First-principles data

At the PBEsol+U level, triclinic MnSnF<sub>6</sub> [P-1] (remark: doubtful) shows an orientationally averaged effective hole mass (harmonic average) of 2.235 m_e.
At the r²SCAN+D3(BJ) level, monoclinic C<sub>18</sub>H<sub>16</sub>S<sub>2</sub> [P2<sub>1</sub>/c] (at a pressure of 1.5 GPa) (remark: doubtful: two programs disagree under rVV10) shows an orientationally averaged effective hole mass (harmonic average) of 3.194 m_e.